First-principles data

1. baddeleyite-type HfO₂, defect pair of W incorporated on the Hf sublattice and Ba incorporated on the Hf sublattice, charge +1, spin 1/2, about C1 symmetry, nucleus: Hf with 7 O at 1.97 to 2.62 Å, 2.25 Å from the atom with the most spin: HSE06 (remark: a lower, rearranged state exists; the isotropic part lacks core polarization) ¹⁷⁷Hf isotropic hyperfine parameter a_iso -23.4 MHz, ¹⁷⁷Hf anisotropic hyperfine parameter b (A∥ = a + 2b) 0.53 MHz